Relaxed structures from a DFT study of the reaction Ge-O-H* + LaCp3 → Ge-O-La(C5H5)2* + CpH (next cycle's ligand exchange; following O-H* + GeCl4 → O-GeCl3* + HCl and then O-GeCl3* + H2O → O-GeCl2(OH)* + HCl and then O-GeCl2(OH)* + H2O → O-GeCl(OH)2* + HCl and then O-GeCl(OH)2* + H2O → O-Ge(OH)3* + HCl; the grafted Ge is bonded to one O of the surface) on α-cristobalite SiO2(101) with 4.9 single silanols per nm²

They can include metastable forms, forms that only their symmetry keeps from distorting, and reference structures, such as a clean host or a free molecule. Many lattices were held, and may come from another functional. Learned potentials proposed many of the starting structures, and made any amorphous part.

A slab (15 C, 1 Ge, 33 H, 1 La, 67 O and 32 Si atoms), relaxed in r2SCAN+rVV10 with the first 40 atoms held:
149
Lattice="12.8567 0 0 -2.0524 12.6918 0 0 0 27.5" pbc="T T F"
H 7.08 2.814 6
H 3.353 5.987 6
H -0.375 9.16 6
H 8.755 12.333 6
H 1.73 0.184 6.474
H 10.859 3.357 6.474
H 7.132 6.53 6.474
H 3.405 9.703 6.474
O 5.86 1.102 7.332
O 2.133 4.275 7.332
O 11.262 7.448 7.332
O 7.535 10.621 7.332
Si 6.589 2.542 7.355
Si 2.862 5.715 7.355
Si -0.866 8.888 7.355
Si 8.264 12.061 7.355
Si 2.254 0.294 7.843
O 9.266 0.518 7.774
Si 11.383 3.467 7.843
O 5.539 3.691 7.774
Si 7.656 6.64 7.843
O 1.812 6.864 7.774
Si 3.929 9.813 7.843
O 10.942 10.037 7.774
O 0 2.816 7.898
O 9.129 5.989 7.898
O 5.402 9.162 7.898
O 1.675 12.335 7.898
Si 5.232 0.017 8.345
O 2.383 1.84 8.29
Si 1.505 3.19 8.345
O 11.512 5.013 8.29
Si 10.634 6.363 8.345
O 7.785 8.186 8.29
Si 6.907 9.536 8.345
O 4.058 11.358 8.29
O 7.806 2.577 8.414
O 4.078 5.75 8.414
O 0.351 8.923 8.414
O 9.48 12.096 8.414
Si 5.38 4.899 8.847
Si 1.648 8.064 8.847
Si 10.777 11.239 8.846
Si 9.105 1.72 8.854
O 10.412 2.67 8.869
O 6.684 5.849 8.866
O 2.951 9.023 8.869
O -0.771 12.19 8.871
O 1.563 3.807 9.833
O 10.691 7 9.825
O 6.963 10.154 9.84
O 5.207 0.603 9.857
O 1.437 7.461 10.327
O 10.55 10.657 10.332
O 8.893 1.164 10.358
O 5.188 4.351 10.351
O 0.205 2.122 11.318
Si 0.944 3.558 11.297
O 9.312 5.301 11.258
Si 10.077 6.725 11.288
O 5.525 8.5 11.269
Si 6.358 9.883 11.31
Si 4.678 0.425 11.37
O 1.838 11.714 11.537
O -0.115 4.736 11.606
O 9.044 7.912 11.643
O 5.356 11.098 11.679
O 3.685 1.636 11.764
Si 5.772 4.568 11.846
Si 1.992 7.624 11.836
Si -1.732 10.809 11.833
O 10.956 0.68 11.937
Si 9.484 1.332 11.859
O -0.263 10.143 11.918
O 7.223 3.885 11.979
O 3.46 6.966 11.97
O 2.135 9.188 12.232
O 9.597 2.881 12.305
O 5.897 6.121 12.277
O -1.571 12.359 12.269
O 5.934 0.48 12.389
Si 12.474 1.033 12.361
O 2.122 3.633 12.403
Si 8.749 4.257 12.367
O 11.25 6.729 12.399
Si 4.96 7.442 12.355
O 7.513 9.842 12.441
Si 1.226 10.508 12.418
Si 3.471 2.86 12.811
O 4.75 3.829 12.847
Si -0.292 5.857 12.764
O 0.97 6.869 12.83
Si 8.864 9.024 12.812
O 10.123 10.047 12.838
Si 5.162 12.265 12.774
O 8.509 0.526 12.87
O 5.026 8.197 13.792
O 12.566 1.65 13.86
O 8.927 4.849 13.863
O 1.211 10.837 14.004
H 8.713 5.771 14.05
O -0.401 5.151 14.214
O 8.719 8.293 14.246
O 4.822 11.606 14.236
O 3.272 2.327 14.337
H 12.019 4.293 14.261
H 5.037 10.668 14.341
H 0.127 1.081 14.523
H 4.478 7.872 14.525
H -0.728 8.184 14.553
H 4.058 1.894 14.725
H 2.268 8.565 14.739
H 9.471 8.39 14.856
H 2.169 1.214 14.958
H 3.429 12.46 15.039
O 1.849 0.351 15.325
Ge 1.181 11.982 15.299
O 4.694 0.262 15.356
H 1.302 6.147 15.409
C -1.21 8.262 15.52
C 2.482 8.022 15.651
H -1.638 10.45 15.673
C 1.954 6.762 16.012
C 11.181 9.461 16.116
H 11.604 6.158 16.236
C 11.379 7.199 16.416
C 3.289 8.483 16.727
O 1.111 10.969 16.749
H 3.829 9.423 16.767
C 2.417 6.455 17.31
C 10.63 9.139 17.376
C 10.754 7.744 17.561
H 1.191 11.484 17.565
C 3.254 7.509 17.743
La 0.603 8.636 17.673
H 2.206 5.545 17.858
H 10.174 9.835 18.066
H 10.399 7.183 18.416
H 3.781 7.553 18.686
H 1.439 11.592 19.562
C 1.098 10.583 19.777
H -1.12 10.804 19.826
H 3.015 9.485 20.046
C -0.246 10.179 19.954
C 1.934 9.484 20.072
C 1.108 8.398 20.43
C -0.239 8.83 20.361
H -1.112 8.234 20.594
H 1.447 7.413 20.727

A slab (15 C, 1 Ge, 33 H, 1 La, 67 O and 32 Si atoms), relaxed in r2SCAN+rVV10 with the first 40 atoms held:
149
Lattice="12.8567 0 0 -2.0524 12.6918 0 0 0 27.5" pbc="T T F"
H 7.08 2.814 6
H 3.353 5.987 6
H -0.375 9.16 6
H 8.755 12.333 6
H 1.73 0.184 6.474
H 10.859 3.357 6.474
H 7.132 6.53 6.474
H 3.405 9.703 6.474
O 5.86 1.102 7.332
O 2.133 4.275 7.332
O 11.262 7.448 7.332
O 7.535 10.621 7.332
Si 6.589 2.542 7.355
Si 2.862 5.715 7.355
Si -0.866 8.888 7.355
Si 8.264 12.061 7.355
Si 2.254 0.294 7.843
O 9.266 0.518 7.774
Si 11.383 3.467 7.843
O 5.539 3.691 7.774
Si 7.656 6.64 7.843
O 1.812 6.864 7.774
Si 3.929 9.813 7.843
O 10.942 10.037 7.774
O 0 2.816 7.898
O 9.129 5.989 7.898
O 5.402 9.162 7.898
O 1.675 12.335 7.898
Si 5.232 0.017 8.345
O 2.383 1.84 8.29
Si 1.505 3.19 8.345
O 11.512 5.013 8.29
Si 10.634 6.363 8.345
O 7.785 8.186 8.29
Si 6.907 9.536 8.345
O 4.058 11.358 8.29
O 7.806 2.577 8.414
O 4.078 5.75 8.414
O 0.351 8.923 8.414
O 9.48 12.096 8.414
Si 5.378 4.897 8.845
Si 1.648 8.065 8.846
Si 10.776 11.238 8.846
Si 9.104 1.72 8.854
O 10.411 2.67 8.867
O 6.683 5.848 8.864
O 2.952 9.021 8.867
O -0.773 12.189 8.869
O 1.563 3.804 9.834
O 10.699 6.999 9.825
O 6.963 10.166 9.833
O 5.216 0.608 9.853
O 5.177 4.344 10.343
O 1.438 7.463 10.328
O 10.543 10.646 10.327
O 8.89 1.163 10.355
O 9.325 5.289 11.25
O 5.538 8.495 11.248
O 0.208 2.116 11.319
Si 0.955 3.547 11.303
Si 10.085 6.715 11.286
Si 6.357 9.886 11.299
Si 4.676 0.418 11.362
O 1.838 11.705 11.5
O -0.101 4.728 11.62
O 9.044 7.895 11.641
O 5.348 11.09 11.678
O 3.687 1.633 11.751
Si 5.766 4.554 11.835
Si 1.996 7.638 11.833
Si -1.727 10.797 11.824
O 10.954 0.68 11.931
Si 9.48 1.327 11.858
O 7.222 3.877 11.948
O -0.258 10.135 11.897
O 3.465 6.976 11.968
O 2.139 9.197 12.234
O 9.591 2.875 12.309
O 5.899 6.11 12.259
Si 4.974 7.437 12.333
O -1.578 12.348 12.253
O 5.928 0.471 12.387
Si 12.473 1.023 12.359
O 2.131 3.622 12.41
Si 8.742 4.25 12.354
O 11.257 6.721 12.401
O 7.521 9.847 12.42
Si 1.225 10.522 12.418
Si 3.479 2.837 12.821
O 4.753 3.82 12.845
Si -0.278 5.857 12.766
O 0.977 6.878 12.833
Si 8.861 9.019 12.796
O 10.133 10.024 12.835
Si 5.154 12.257 12.776
O 8.505 0.517 12.864
O 8.894 4.854 13.849
O 5.065 8.195 13.77
O 12.56 1.62 13.866
H 8.669 5.776 14.022
O 1.201 10.878 13.982
O -0.387 5.166 14.228
O 8.686 8.29 14.232
O 4.826 11.596 14.239
O 3.283 2.293 14.338
H 12.117 4.269 14.268
H 5.024 10.654 14.325
H 0.19 1.069 14.502
H 4.549 7.854 14.516
H -0.912 8.284 14.526
H 4.021 1.756 14.707
H 2.387 8.573 14.682
H 2.15 1.167 14.949
H 9.417 8.397 14.861
H 3.34 12.455 15.064
O 1.788 0.323 15.311
O 4.608 0.244 15.394
H 1.333 6.212 15.433
Ge 1.105 11.911 15.403
C -1.317 8.331 15.53
C 2.55 8.072 15.628
H 11.002 10.489 15.734
C 1.969 6.846 16.035
H 11.677 6.223 16.223
C 11.038 9.496 16.165
C 11.404 7.247 16.435
C 3.326 8.571 16.706
H 3.88 9.502 16.714
O 1.001 10.916 16.789
C 2.369 6.6 17.365
La 0.614 8.852 17.458
C 10.618 9.137 17.462
C 10.842 7.748 17.627
C 3.21 7.662 17.778
H 2.111 5.726 17.951
H 10.173 9.804 18.19
H 10.586 7.16 18.501
H 3.709 7.741 18.736
H 1.404 11.524 19.015
C 1.196 11.094 20.009
H -1.074 11.313 19.998
C -0.224 10.661 20.147
C 1.973 9.849 20.277
H 3.053 9.791 20.255
C -0.258 9.348 20.474
H -1.148 8.754 20.647
C 1.112 8.841 20.557
H 1.451 11.89 20.723
H 1.382 7.821 20.803

A slab (15 C, 1 Ge, 33 H, 1 La, 67 O and 32 Si atoms), relaxed in r2SCAN+rVV10 with the first 40 atoms held:
149
Lattice="12.8567 0 0 -2.0524 12.6918 0 0 0 27.5" pbc="T T F"
H 7.08 2.814 6
H 3.353 5.987 6
H -0.375 9.16 6
H 8.755 12.333 6
H 1.73 0.184 6.474
H 10.859 3.357 6.474
H 7.132 6.53 6.474
H 3.405 9.703 6.474
O 5.86 1.102 7.332
O 2.133 4.275 7.332
O 11.262 7.448 7.332
O 7.535 10.621 7.332
Si 6.589 2.542 7.355
Si 2.862 5.715 7.355
Si -0.866 8.888 7.355
Si 8.264 12.061 7.355
Si 2.254 0.294 7.843
O 9.266 0.518 7.774
Si 11.383 3.467 7.843
O 5.539 3.691 7.774
Si 7.656 6.64 7.843
O 1.812 6.864 7.774
Si 3.929 9.813 7.843
O 10.942 10.037 7.774
O 0 2.816 7.898
O 9.129 5.989 7.898
O 5.402 9.162 7.898
O 1.675 12.335 7.898
Si 5.232 0.017 8.345
O 2.383 1.84 8.29
Si 1.505 3.19 8.345
O 11.512 5.013 8.29
Si 10.634 6.363 8.345
O 7.785 8.186 8.29
Si 6.907 9.536 8.345
O 4.058 11.358 8.29
O 7.806 2.577 8.414
O 4.078 5.75 8.414
O 0.351 8.923 8.414
O 9.48 12.096 8.414
Si 5.379 4.899 8.845
Si 1.648 8.064 8.845
Si 10.778 11.239 8.845
Si 9.104 1.72 8.854
O 10.412 2.669 8.867
O 6.684 5.848 8.864
O 2.951 9.022 8.868
O -0.771 12.19 8.869
O 1.573 3.812 9.829
O 10.697 6.996 9.826
O 6.964 10.157 9.837
O 5.199 0.594 9.86
O 5.181 4.348 10.347
O 1.429 7.458 10.322
O 10.556 10.658 10.332
O 8.888 1.162 10.355
O 9.305 5.297 11.248
O 5.515 8.497 11.247
O 0.216 2.11 11.29
Si 0.948 3.549 11.288
Si 10.079 6.716 11.287
Si 6.351 9.878 11.302
Si 4.68 0.424 11.378
O -0.122 4.716 11.596
O 9.051 7.908 11.638
O 1.841 11.714 11.571
O 5.351 11.095 11.673
O 3.688 1.637 11.77
Si 5.767 4.571 11.84
Si 1.984 7.615 11.829
Si -1.738 10.81 11.837
O 10.958 0.688 11.926
Si 9.482 1.333 11.855
O -0.268 10.149 11.937
O 7.216 3.884 11.967
O 3.454 6.961 11.954
O 2.122 9.179 12.233
Si 12.476 1.038 12.345
O 9.588 2.881 12.301
O 5.893 6.126 12.264
Si 4.952 7.444 12.34
O -1.578 12.36 12.276
O 5.946 0.487 12.383
O 2.116 3.625 12.404
Si 8.74 4.258 12.361
O 11.247 6.702 12.405
O 7.501 9.827 12.436
Si 1.223 10.502 12.44
Si 3.471 2.861 12.814
O 4.744 3.837 12.844
Si -0.292 5.831 12.761
O 0.965 6.849 12.818
Si 8.857 9.017 12.807
O 10.105 10.051 12.831
Si 5.165 12.262 12.77
O 8.518 0.515 12.867
O 12.572 1.686 13.834
O 5.013 8.206 13.772
O 8.906 4.852 13.855
H 8.699 5.775 14.046
O 1.213 10.812 14.033
H 12.149 4.2 14.23
O -0.389 5.11 14.206
O 8.705 8.285 14.24
O 4.819 11.604 14.231
O 3.274 2.335 14.345
H 5.044 10.67 14.345
H -0.673 8.233 14.42
H 0.115 1.123 14.513
H 4.429 7.918 14.494
H 2.097 8.451 14.6
H 4.06 1.903 14.731
H 9.465 8.359 14.842
H 2.175 1.219 14.96
H 3.427 12.444 15.031
O 4.693 0.251 15.343
O 1.848 0.356 15.323
Ge 1.176 11.979 15.312
C -1.177 8.328 15.373
H 1.387 6.028 15.515
C 2.401 8.01 15.538
H -1.53 10.527 15.514
C 2.008 6.747 16.034
C 11.245 9.542 15.957
H 11.522 6.225 16.079
C 11.337 7.275 16.257
C 3.214 8.634 16.522
H 3.663 9.618 16.454
O 1.08 11.016 16.801
C 10.642 9.244 17.197
C 2.562 6.599 17.325
C 10.699 7.844 17.383
C 3.317 7.758 17.62
La 0.565 8.625 17.606
H 0.911 11.576 17.571
H 10.199 9.961 17.875
H 2.463 5.729 17.963
H 10.301 7.299 18.23
H 3.884 7.94 18.522
H -0.172 11.426 19.592
C 0.183 10.421 19.8
H 2.41 10.631 19.751
C 1.537 10.009 19.904
C -0.636 9.317 20.11
H 11.14 9.312 20.133
C 1.546 8.65 20.276
C 0.204 8.217 20.387
H 2.423 8.044 20.452
H -0.121 7.226 20.682

A slab (15 C, 1 Ge, 33 H, 1 La, 67 O and 32 Si atoms), relaxed in r2SCAN+rVV10 with the first 40 atoms held:
149
Lattice="12.8567 0 0 -2.0524 12.6918 0 0 0 27.5" pbc="T T F"
H 7.08 2.814 6
H 3.353 5.987 6
H -0.375 9.16 6
H 8.755 12.333 6
H 1.73 0.184 6.474
H 10.859 3.357 6.474
H 7.132 6.53 6.474
H 3.405 9.703 6.474
O 5.86 1.102 7.332
O 2.133 4.275 7.332
O 11.262 7.448 7.332
O 7.535 10.621 7.332
Si 6.589 2.542 7.355
Si 2.862 5.715 7.355
Si -0.866 8.888 7.355
Si 8.264 12.061 7.355
Si 2.254 0.294 7.843
O 9.266 0.518 7.774
Si 11.383 3.467 7.843
O 5.539 3.691 7.774
Si 7.656 6.64 7.843
O 1.812 6.864 7.774
Si 3.929 9.813 7.843
O 10.942 10.037 7.774
O 0 2.816 7.898
O 9.129 5.989 7.898
O 5.402 9.162 7.898
O 1.675 12.335 7.898
Si 5.232 0.017 8.345
O 2.383 1.84 8.29
Si 1.505 3.19 8.345
O 11.512 5.013 8.29
Si 10.634 6.363 8.345
O 7.785 8.186 8.29
Si 6.907 9.536 8.345
O 4.058 11.358 8.29
O 7.806 2.577 8.414
O 4.078 5.75 8.414
O 0.351 8.923 8.414
O 9.48 12.096 8.414
Si 9.105 1.718 8.849
Si 5.382 4.896 8.845
Si 10.778 11.239 8.845
O 10.41 2.671 8.866
O 6.681 5.853 8.863
Si 1.652 8.064 8.853
O 2.949 9.027 8.866
O -0.772 12.191 8.869
O 1.571 3.809 9.832
O 10.651 7.019 9.821
O 6.935 10.203 9.813
O 5.188 0.59 9.861
O 8.897 1.125 10.336
O 5.223 4.315 10.34
O 1.485 7.466 10.346
O 10.553 10.657 10.33
O 5.452 8.561 11.202
O 0.166 2.157 11.309
Si 0.928 3.58 11.289
O 9.288 5.332 11.268
Si 10.028 6.769 11.289
Si 6.282 9.947 11.261
Si 4.641 0.462 11.374
O -0.111 4.781 11.576
O 5.28 11.162 11.633
O 1.78 11.769 11.598
O 3.671 1.707 11.721
O 9.005 7.955 11.668
Si 9.482 1.328 11.833
Si 5.778 4.585 11.838
Si 11.091 10.828 11.843
Si 1.996 7.663 11.872
O 10.949 0.672 11.958
O -0.303 10.156 11.973
O 7.219 3.903 12.067
O 3.473 7.053 12.098
O 9.618 2.891 12.198
O 5.924 6.16 12.156
O 2.101 9.232 12.242
Si 5.012 7.481 12.334
O -1.578 12.384 12.254
O 5.897 0.543 12.393
Si 12.467 1.055 12.357
O 2.08 3.654 12.426
Si 8.765 4.256 12.369
O 11.226 6.788 12.379
O 7.438 9.927 12.382
Si 1.186 10.54 12.465
Si -0.332 5.898 12.726
O 8.484 0.557 12.849
Si 3.456 2.899 12.803
O 4.711 3.904 12.835
O 0.954 6.877 12.832
Si 8.769 9.102 12.798
O 10.041 10.102 12.824
Si 5.122 12.315 12.753
O 5.224 8.146 13.806
O -0.255 1.686 13.851
O 8.919 4.844 13.867
O -0.676 5.161 14.139
O 1.184 10.838 14.056
H 9.815 4.984 14.2
H 6.105 8.048 14.198
O 8.404 8.482 14.243
O 4.785 11.656 14.215
O 3.273 2.329 14.317
H -0.24 4.32 14.323
H -0.727 8.526 14.43
H 5.044 10.738 14.363
H 0.12 1.097 14.522
H 4.054 1.891 14.708
H 9.113 8.21 14.849
H 2.163 1.215 14.994
H 3.404 12.471 15.07
H 1.035 6.571 15.346
C -1.37 8.629 15.294
O 4.668 0.265 15.398
O 1.837 0.361 15.371
H -1.644 10.84 15.45
Ge 1.161 11.974 15.361
H 2.828 8.505 15.782
C 11.02 9.849 15.841
H 11.137 6.52 15.914
C 10.947 7.574 16.068
C 1.453 6.839 16.304
C 2.392 7.863 16.538
O 1.091 10.951 16.804
C 10.202 9.553 16.949
C 10.161 8.149 17.1
C 1.151 6.231 17.545
H 9.69 10.274 17.571
H 1.162 11.468 17.621
H 0.473 5.4 17.699
La 0.006 8.791 17.772
H 9.61 7.606 17.858
C 2.68 7.888 17.924
H 3.371 8.558 18.42
C 1.92 6.873 18.544
H -1.235 11.727 19.197
H 1.927 6.625 19.598
C -0.757 10.852 19.621
H 1.404 11.438 19.716
C 0.631 10.689 19.861
H 10.382 9.5 20.028
C -1.409 9.684 20.063
C 0.831 9.422 20.447
C -0.428 8.794 20.562
H 1.781 9.007 20.755
H -0.615 7.817 20.99

A slab (15 C, 1 Ge, 33 H, 1 La, 67 O and 32 Si atoms), relaxed in r2SCAN+rVV10 with the first 40 atoms held:
149
Lattice="12.8567 0 0 -2.0524 12.6918 0 0 0 27.5" pbc="T T F"
H 7.08 2.814 6
H 3.353 5.987 6
H -0.375 9.16 6
H 8.755 12.333 6
H 1.73 0.184 6.474
H 10.859 3.357 6.474
H 7.132 6.53 6.474
H 3.405 9.703 6.474
O 5.86 1.102 7.332
O 2.133 4.275 7.332
O 11.262 7.448 7.332
O 7.535 10.621 7.332
Si 6.589 2.542 7.355
Si 2.862 5.715 7.355
Si -0.866 8.888 7.355
Si 8.264 12.061 7.355
Si 2.254 0.294 7.843
O 9.266 0.518 7.774
Si 11.383 3.467 7.843
O 5.539 3.691 7.774
Si 7.656 6.64 7.843
O 1.812 6.864 7.774
Si 3.929 9.813 7.843
O 10.942 10.037 7.774
O 0 2.816 7.898
O 9.129 5.989 7.898
O 5.402 9.162 7.898
O 1.675 12.335 7.898
Si 5.232 0.017 8.345
O 2.383 1.84 8.29
Si 1.505 3.19 8.345
O 11.512 5.013 8.29
Si 10.634 6.363 8.345
O 7.785 8.186 8.29
Si 6.907 9.536 8.345
O 4.058 11.358 8.29
O 7.806 2.577 8.414
O 4.078 5.75 8.414
O 0.351 8.923 8.414
O 9.48 12.096 8.414
Si 9.105 1.718 8.848
Si 5.382 4.896 8.846
Si 10.777 11.239 8.846
O 10.41 2.672 8.866
O 6.681 5.852 8.863
Si 1.652 8.063 8.854
O 2.949 9.026 8.866
O -0.772 12.191 8.868
O 1.559 3.802 9.838
O 10.652 7.015 9.823
O 6.932 10.207 9.809
O 5.207 0.61 9.852
O 8.899 1.126 10.336
O 5.217 4.316 10.342
O 1.488 7.457 10.345
O 10.548 10.659 10.33
O 5.46 8.549 11.195
Si 4.629 0.457 11.35
O 0.146 2.166 11.329
Si 0.924 3.582 11.3
O 9.292 5.33 11.279
Si 10.03 6.77 11.292
Si 6.274 9.945 11.252
O 1.755 11.763 11.5
O -0.099 4.794 11.599
O 5.263 11.152 11.621
O 3.659 1.7 11.702
O 9.001 7.954 11.663
Si 9.469 1.327 11.839
Si 5.768 4.576 11.845
Si 11.082 10.828 11.845
Si 1.996 7.675 11.869
O 10.935 0.67 11.98
O -0.312 10.157 11.975
O 7.214 3.903 12.068
O 3.471 7.066 12.113
O 9.607 2.888 12.211
O 5.91 6.149 12.172
O 2.103 9.249 12.209
Si 5.014 7.483 12.338
O -1.592 12.384 12.259
O 5.86 0.509 12.402
Si 12.455 1.055 12.37
O 2.079 3.642 12.434
Si 8.758 4.257 12.376
O 11.227 6.798 12.384
O 7.434 9.938 12.368
Si 1.188 10.559 12.419
Si -0.326 5.919 12.742
Si 5.104 12.299 12.747
O 8.455 0.557 12.839
Si 3.45 2.874 12.805
O 4.706 3.88 12.839
O 0.955 6.906 12.846
Si 8.756 9.102 12.789
O 10.031 10.098 12.824
O 5.242 8.161 13.804
O -0.255 1.68 13.866
O 8.904 4.848 13.876
O 1.237 10.913 13.99
H 9.798 5.004 14.207
O -0.66 5.19 14.163
H 6.139 8.088 14.168
O 8.357 8.478 14.223
O 4.793 11.626 14.208
O 3.264 2.275 14.307
H -0.257 4.329 14.326
H 5.052 10.705 14.334
H 0.071 1.076 14.548
H -0.675 8.65 14.527
H 4.049 1.845 14.703
H 9.039 8.217 14.864
H 2.138 1.155 15.088
H 3.419 12.466 15.068
C -1.401 8.73 15.328
O 4.692 0.245 15.434
Ge 1.189 11.948 15.384
O 1.845 0.294 15.47
H -1.745 10.932 15.474
H 0.834 6.477 15.735
C 10.905 9.932 15.835
H 11.114 6.607 15.903
H 2.628 8.441 15.852
C 10.882 7.654 16.043
C 1.258 6.888 16.641
C 2.179 7.951 16.712
H 1.892 10.236 16.735
O 1.14 10.853 16.775
C 9.993 9.603 16.858
C 9.984 8.197 17
H 9.401 10.301 17.433
H 9.379 7.629 17.697
La -0.281 8.961 17.923
C 0.997 6.45 17.959
C 2.491 8.174 18.08
H 0.348 5.629 18.242
H 3.196 8.9 18.47
C 1.768 7.238 18.846
H 10.765 11.588 19.209
H 0.543 11.842 19.639
C -1.451 10.848 19.671
H 1.801 7.138 19.922
C -0.063 10.984 19.901
H 9.995 9.193 20.159
C 11.003 9.59 20.169
C 0.393 9.812 20.54
C -0.713 8.945 20.701
H 1.409 9.614 20.853
H -0.695 7.972 21.177

A slab (15 C, 1 Ge, 33 H, 1 La, 67 O and 32 Si atoms), relaxed in r2SCAN+rVV10 with the first 40 atoms held:
149
Lattice="12.8567 0 0 -2.0524 12.6918 0 0 0 27.5" pbc="T T F"
H 7.08 2.814 6
H 3.353 5.987 6
H -0.375 9.16 6
H 8.755 12.333 6
H 1.73 0.184 6.474
H 10.859 3.357 6.474
H 7.132 6.53 6.474
H 3.405 9.703 6.474
O 5.86 1.102 7.332
O 2.133 4.275 7.332
O 11.262 7.448 7.332
O 7.535 10.621 7.332
Si 6.589 2.542 7.355
Si 2.862 5.715 7.355
Si -0.866 8.888 7.355
Si 8.264 12.061 7.355
Si 2.254 0.294 7.843
O 9.266 0.518 7.774
Si 11.383 3.467 7.843
O 5.539 3.691 7.774
Si 7.656 6.64 7.843
O 1.812 6.864 7.774
Si 3.929 9.813 7.843
O 10.942 10.037 7.774
O 0 2.816 7.898
O 9.129 5.989 7.898
O 5.402 9.162 7.898
O 1.675 12.335 7.898
Si 5.232 0.017 8.345
O 2.383 1.84 8.29
Si 1.505 3.19 8.345
O 11.512 5.013 8.29
Si 10.634 6.363 8.345
O 7.785 8.186 8.29
Si 6.907 9.536 8.345
O 4.058 11.358 8.29
O 7.806 2.577 8.414
O 4.078 5.75 8.414
O 0.351 8.923 8.414
O 9.48 12.096 8.414
Si 5.381 4.897 8.849
Si 1.648 8.063 8.847
Si 10.778 11.24 8.843
Si 9.105 1.718 8.85
O 10.41 2.67 8.867
O 6.682 5.852 8.863
O 2.951 9.022 8.869
O -0.771 12.191 8.869
O 1.595 3.817 9.825
O 10.658 7.005 9.829
O 6.953 10.168 9.831
O 5.198 0.6 9.858
O 8.897 1.127 10.339
O 1.427 7.458 10.327
O 10.554 10.664 10.329
O 5.215 4.338 10.352
O 0.185 2.136 11.258
Si 0.942 3.562 11.269
O 9.295 5.325 11.29
Si 10.047 6.755 11.303
O 5.508 8.528 11.268
Si 6.34 9.912 11.3
Si 4.676 0.436 11.376
O -0.112 4.748 11.555
O 1.854 11.718 11.571
O 9.045 7.953 11.691
O 5.335 11.13 11.658
Si 9.493 1.325 11.833
O 3.673 1.645 11.758
Si 1.982 7.613 11.836
Si -1.73 10.833 11.827
O 10.964 0.669 11.937
Si 5.771 4.579 11.857
O -0.264 10.16 11.917
O 7.216 3.894 12.05
O 3.455 6.968 11.962
O 9.618 2.885 12.21
O 2.115 9.175 12.24
O -1.55 12.39 12.245
Si 12.483 1.054 12.322
O 5.886 6.138 12.252
Si 4.954 7.456 12.347
O 5.938 0.519 12.385
O 2.085 3.62 12.414
Si 8.756 4.248 12.38
O 11.245 6.75 12.394
O 7.498 9.9 12.424
Si 1.224 10.505 12.431
Si -0.317 5.846 12.725
Si 3.454 2.864 12.81
O 4.717 3.853 12.838
O 0.965 6.832 12.826
Si 8.842 9.092 12.838
O 10.113 10.104 12.836
Si 5.16 12.291 12.762
O 8.516 0.542 12.859
O -0.24 1.728 13.801
O 5.013 8.21 13.783
O 8.862 4.816 13.888
O 1.204 10.812 14.023
O -0.601 5.071 14.129
H -0.354 4.138 14.173
H 9.72 5.094 14.228
O 4.814 11.635 14.225
O 3.256 2.33 14.336
O 8.64 8.485 14.311
H 5.069 10.712 14.357
H 0.088 1.143 14.498
H 4.512 7.853 14.533
H -0.667 8.253 14.497
H 4.043 1.9 14.725
H 2.322 8.569 14.775
H 9.423 8.432 14.881
H 2.16 1.193 14.964
H 3.432 12.467 15.03
O 1.847 0.33 15.335
O 4.69 0.265 15.342
Ge 1.187 11.971 15.307
H 1.243 6.183 15.364
C -1.177 8.315 15.45
H -1.59 10.502 15.633
C 2.486 8 15.682
C 1.902 6.755 16
H 11.595 6.197 16.13
C 11.213 9.507 16.058
C 11.371 7.238 16.317
C 3.277 8.408 16.792
O 1.143 10.966 16.766
H 3.853 9.324 16.866
C 2.31 6.404 17.306
C 10.619 9.167 17.293
C 10.719 7.768 17.454
H 1.22 11.488 17.577
La 0.57 8.634 17.665
H 2.046 5.494 17.83
C 3.174 7.416 17.785
H 10.15 9.855 17.983
H 10.332 7.194 18.287
H 3.669 7.423 18.746
H 1.415 11.548 19.625
C 1.049 10.542 19.812
H -1.165 10.805 19.802
C -0.307 10.162 19.944
C 1.855 9.423 20.111
H 2.937 9.403 20.113
C -0.338 8.805 20.328
C 0.999 8.347 20.427
H -1.228 8.221 20.524
H 1.31 7.351 20.717
